Calculated properties

Calculations on Ca2In3Ni in Pmm2 with r2SCAN yield an electric field gradient V_zz at Ni of 2.39 ×10²¹ V/m², an EFG asymmetry parameter η at the Ni site of 0.53, a magnitude of C_Q(Ni) of 9.38 MHz and a highest NQR transition frequency for Ni of 4.91 MHz.
Calculations on BaS4SiSr in P2_1/m with r²SCAN+rVV10 yield an electric field gradient V_zz at Ba of 4.44 ×10²¹ V/m², an EFG asymmetry parameter η at the Ba site of 0.54, a magnitude of C_Q(Ba) of 25.3 MHz, a highest NQR transition frequency for Ba of 13.3 MHz, an electric field gradient V_zz at Sr of -4.16 ×10²¹ V/m² and an EFG asymmetry parameter η at the Sr site of 0.61.
Calculations on MgS3Sc2 in P-3m1 with r2SCAN yield an electric field gradient V_zz at Mg of 0.03 ×10²¹ V/m² and an electric field gradient V_zz at Sc of 0.02 ×10²¹ V/m².
Calculations on CdGeHgSe4 in I-4 with r²SCAN+rVV10 yield an electric field gradient V_zz at Cd of 2.02 ×10²¹ V/m², an EFG asymmetry parameter η at the Cd site of 0.00, an electric field gradient V_zz at Ge of -0.89 ×10²¹ V/m², an EFG asymmetry parameter η at the Ge site of 0.00, a magnitude of C_Q(Ge) of 4.24 MHz and a highest NQR transition frequency for Ge of 0.707 MHz.